Simulation summary

formula  space group  case  functional  net moment [μB/atom]
Mg₂MnN₃  P1̄  -1% [001] uniaxial strain  PBEsol  0.00
Fe₄Ge₂IrPd  P4̄m2  -  PBEsol  1.16
AgAuCoIn  I4̄m2  3 GPa  PBEsol  0.00
FePd₆Pt₂  C2/m  sheared by +1.5% between the [001] and [010] axes  PBEsol  0.55
BeMnS₂  I4̄2d  -  HSE06  0.00
FeGe₂Mg₆  P6̄2m  (112̄0) in-plane biaxial strain of -3%  HSE06  0.31
Ti6MoCo5  Immm  -  PBEsol  0.16
FeGa₅U  P4/mmm  -  AM05  0.16
BaCoO₂  Cmme  (010) in-plane biaxial strain of +0.75%  PBEsol  0.00
hexagonal InNi₃  -  16 GPa  BLYP  0.11
Au2CoGeS4  Pmn21  spins ferromagnetic  PBEsol  0.21
Cl₆Li₂MnPb  P1̄  magnetic configuration: parallel  PBEsol  0.50